DFT results

| compound | space group | case | theory | remark | ΔE_sub [eV] |
|---|---|---|---|---|---|
| monoclinic La4Au3Ag | Pm | Cd(Ag) defect, 1 in 4 | r²SCAN | - | 0.08 |
| orthorhombic Ti5Ga2Sn | Fmmm | Sb(Sn) defect, 1 in 4 | PET-OMat-S (machine-learned potential) | - | -0.54 |
| orthorhombic Pt3AgCu8 | Pmmm | Au(Cu) defect (site 4 of 5), 1 in 32 | optPBE-vdW | doubtful: it includes the strain energy of another functional's geometry | 0.32 |
| 15R-SiC | R3m | W substituting for Si (site 4 of 5), 1 in 35 | r2SCAN+D3(BJ) | - | 4.66 |
| BaSrPt8B2 | P6/mmm | C substituting for B, 1 in 6 | GGA-PBEsol | - | 2.30 |
| palmierite-type Sr3V2O8 | - | Ir(Sr) defect (10-fold site), 1 in 6 | BLYP | doubtful: it includes the strain energy of another functional's geometry | 10.53 |
| rhombohedral GaS | R-3m | Mo(S) defect, 1 in 14 | r2SCAN+rVV10 | - | 5.44 |
| rhombohedral Sc4Pt2PdCu | R-3m | Ag(Pt) defect, 1 in 8 | PET-OMat-S (machine-learned potential) | - | 2.07 |
| orthorhombic BaPd2P2 | Cmme | Co(Pd) defect (4-fold site), 1 in 12 | r²SCAN | doubtful: the cells may differ in a second way, such as a distortion that only some of them made, so their differences needn't come from the stated change | 0.57 |
| cubic C | Fd-3m | Ga(C) defect, 1 in 54 | WC | doubtful: it includes the strain energy of another functional's geometry | 9.12 |
| t-ZrO2 | - | Te(Zr) defect, 1 in 8 | vdW-DF3-opt2 | doubtful: it includes the strain energy of another functional's geometry | 8.52 |
| wolframite-type GaTaO4 | P2/c | Zr substituting for Ga, 1 in 4 | MACE-MPA-0 (machine-learned potential) | - | -4.10 |
| Ti3AlC2 | P63/mmc | Li substituting for Al, 1 in 8 | HSE | doubtful: it includes the strain energy of another functional's geometry | 1.89 |
| MnCo2Sn | Fm-3m | Ge substituting for Co, 1 in 16 | SevenNet-l3i5 (machine-learned potential) | - | 1.88 |
| trigonal CaAu2AgZn2 | P-3m1 | Li(Zn) defect, 1 in 12 | HSE | - | -0.19 |
| trigonal ScAu2AgGa2 | P-3m1 | Hf(Sc) defect, 1 in 6 | r2SCAN-L | doubtful: it includes the strain energy of another functional's geometry | 0.91 |
| A15 Nb3In | - | Hg(In) defect, 1 in 8 | PET-OMat-S (machine-learned potential) | - | 0.54 |
| orthorhombic NiAg11Sn4 | Pmm2 | Au(Ag) defect (site 1 of 7), 1 in 22 | rev-vdW-DF2 | doubtful: it includes the strain energy of another functional's geometry | -0.18 |
| triclinic Sr2SbSnAs | P-1 | Se(As) defect, 1 in 6 | HSE | - | -0.85 |
| tetragonal NiZrP2 | P4/nmm | S(P) defect (8-fold site), 1 in 16 | LDA | doubtful: it includes the strain energy of another functional's geometry | -0.30 |
| CrB-type NbB | Cmcm | O substituting for B, 1 in 14 | SevenNet-l3i5 (machine-learned potential) | - | -0.02 |
| tetragonal ScTiNi4Al2 | P4/mmm | Ta(Ti) defect, 1 in 4 | BEEF-vdW | - | 0.57 |
| orthorhombic Pd13Cu3 | Amm2 | Ni(Pd) defect (site 3 of 7), 1 in 26 | r2SCAN+rVV10 | doubtful: it includes the strain energy of another functional's geometry | -0.02 |
| rhombohedral SrCu3 | R-3m | Ag(Cu) defect (site 1 of 2), 1 in 24 | BEEF-vdW | - | 0.08 |